Computed values

Sr2Pd3ZnAl2Ga2 (space group I212121) was studied in DFT-r2SCAN, where its volume equals 20.1 Å^3/atom.

Within Stillinger-Weber (force field), ordered Zn0.125Hg0.875Se0.5Te0.5 (space group P3m1) is found to have a volume of 30.1 Å^3/atom.

Y2Cu2Ga (space group C2/c) was studied in DFT-PBEsol, where its volume equals 19.0 Å^3/atom.

ordered WSe0.5S0.25Te1.25 (space group Cm) was studied in r²SCAN+rVV10, where its volume equals 23.8 Å^3/atom.

ordered Zr0.5Ti0.5Ge0.5Si1.5 (space group C2) was studied in DFT-PBEsol, where its volume equals 15.5 Å^3/atom.

Within SCAN+rVV10, NbW2Mo (space group Immm) is found to have a volume of 16.0 Å^3/atom.

Within DFT-r2SCAN, ordered NaBr0.25Cl0.75 (space group Pm-3m) (remark: doubtful: the differences between the cells may be largely numerical noise or rounding) is found to have a volume of 23.0 Å^3/atom.

MgCd2ZnTe4 (space group Cm) was studied in DFT-HSE06, where its volume equals 33.3 Å^3/atom.